1. amorphous Si3N4 with 4.3 NH2 and 4.3 NH per nm², reaction N-H* + WF6 → N-WF5* + HF at a full inhibitor layer of acetic acid (bound by AcOH + NH2* → C2H3O2* + NH3; 4.3 per nm²), 1.16 nm² cell, gas at 10 Pa: transition-state theory on HSE06-D3(BJ)//r2SCAN+rVV10 (remark: not checked against measurements; its edge-sharing tetrahedra may be unusually reactive; one patch of a glass that a learned potential made; the slab has a lower form; with estimated vibrations) k_B T² d ln k/dT for the reaction from the adsorbed state at 400 °C 1.17 eV, log10 of the surface reaction rate constant relative to the adsorbed state, k in s⁻¹, T = 400 °C 2.6, common logarithm of the rate coefficient for the reverse process (per second) at 400 °C 1.8, E_a,des of the gaseous product at 400 °C (Arrhenius) 0.32 eV, common logarithm of k_des in s⁻¹ for the volatile product at 400 °C 12.9, log10 of the fraction of impinging molecules that react at 400 °C -10.1
2. gaseous RuH2Cl⁻, triplet, anion of: chlorodihydridoruthenium: ωB97M-V//ωB97X-D3(BJ) (remark: the singlet is spin-contaminated, so the true gap is probably about twice this) triplet-to-singlet electronic energy change 0.40 eV
3. a-SiO2 (4.1 OH/nm²), reaction O-H* + Hf(NMe2)4 → O-Hf(NMe2)3* + HNMe2 (Hf(NMe2)4 = tetrakis(dimethylamido)hafnium) at a full inhibitor layer of 2,2,6,6-tetramethyl-3,5-heptanedione (enol) (bound by Hthd + OH* → C11H19O2* + H2O; 1.4 per nm²), less one molecule per cell,, cell footprint 1.45 nm², gas pressure set to 10 Pa: transition-state theory on ωB97M-V//r2SCAN+rVV10 (remark: not checked against measurements; from a constrained structure, not a true saddle; one patch of a glass that a learned potential made; other bonds change too; the slab has a lower form; with estimated vibrations) common logarithm of the rate coefficient for the reverse process (per second) at 250 °C -14.2
4. rutile-structured TiO2 with 2 gallium substituted for titanium and 2 interstitially incorporated hydrogen per 8 formula units, most stable of the configurations tested, unstressed, P1 space group: r2SCAN+rVV10 (remark: not checked against measurements) fractional contribution of oxygen to the valence band edge 0.97, normalized projection of the CBM onto Ti atoms 0.90, normalized projection of the CBM onto O atoms 0.07
5. amorphous 5:1:3 indium-gallium-zinc oxide, In atom (bonded to 5 O; 3.51 Å from the defect) at interstitial H (charge -1; as a hydroxyl; nearest metals In at 2.4 Å, In at 2.6 Å, In at 2.6 Å, Ga at 2.7 Å and In at 3.0 Å): r2SCAN (remark: not checked against measurements; a learned potential made the glass; the structure isn't a minimum in HSE06; it may ionize in a larger cell; metals trap two of the electrons, and in HSE06 such forms are almost never as stable as charge +1; without the cell's charged background, about 0.2 eV higher per unit of positive charge; with the core hole its sign may differ) initial-state contribution to the In 1s binding energy shift from the average over In atoms in the defect-free film -0.12 eV, initial-state In 1s core-level binding energy shift relative to the same atom in the defect-free structure 0.07 eV
6. a-InGaZnO4 with 6.9 OH/nm², reaction O-Sn(NMe2)3* + H2O → O-Sn(NMe2)2(OH)* + HNMe2 (co-reactant's ligand exchange; following O-H* + Sn(NMe2)4 → O-Sn(NMe2)3* + HNMe2; the grafted Sn is bonded to two O of the surface), 1.16 nm² simulation cell: r2SCAN+rVV10 (remark: one patch of a glass that a learned potential made) Sn-O bond length of the newly formed bond in the product 1.98 Å
7. amorphous In2O3, H atom (of a hydroxyl; nearest O at 0.992 and 1.81 Å; its O has In at 2.19 Å (which has 5 O), In at 2.34 Å (6 O), In at 2.37 Å (6 O)) at interstitial H (charge -1; as a hydroxyl; nearest metals In at 2.6 Å, In at 2.7 Å, In at 3.0 Å, In at 3.2 Å and In at 3.2 Å): LAK on r2SCAN geometries (remark: such values missed their lab check, which had only other elements; a learned potential made the glass; it may ionize in a larger cell; metals trap two of the electrons, and in HSE06 such forms are almost never as stable as charge +1; includes a lasting rearrangement of the glass) NQCC C_Q for ²H 0.216 MHz, EFG asymmetry parameter η 0.08
8. Ag_6/α-Al2O3(0001) (clean surface), prior to any reaction with the substrate: PBEsol (remark: the same calculation in r2SCAN+rVV10 missed its lab check; the flat form isn't level) energy of the heaped or upright form less the flat-lying form 0.45 eV
9. molybdenum-doped SnO2 (space group P42/mnm) with 4.17% of the tin substituted (1.1×10²¹ dopant atoms/cm³), without spin-orbit coupling, periodic arrangement of neutral dopant atoms, undoped bulk r2SCAN cell dimensions: r2SCAN (remark: not checked against measurements; dopant states pin the Fermi level, so the carrier count is an estimate) mag. moment/dopant 1.93 Bohr magnetons, spin magnetic moment at the Mo site 1.61 Bohr magnetons, mag. moment on the atoms bonded to Mo 0.01 Bohr magnetons
10. an isolated pair of neutral Cu and Zr atoms, lowest electronic state found, positive if the Zr end is positive: scalar-relativistic r2SCAN dipole moment at a separation of 2 Å 1.85 D, dipole moment at a separation of 2.2 Å 1.69 D
11. the Σ19 (116)[1-10] symmetric tilt grain boundary in bcc W: RPBE (remark: the same calculation in r2SCAN missed its lab check) σ_GB (grain boundary energy) 2.435 J/m2
12. monoclinic HfO2 in P21/c, interstitial Ru, charge 0, atom: O with 1 Ru at 2.08 Å and 3 Hf at 2.08 to 2.21 Å, 2.1 Å from the defect: PBEsol ΔSCF on r2SCAN geometries (remark: such values missed their lab check) O 1s binding energy shift with respect to the corresponding site in the pristine bulk 0.54 eV, O 1s core-level binding energy shift relative to the average over O sites in the perfect crystal 0.30 eV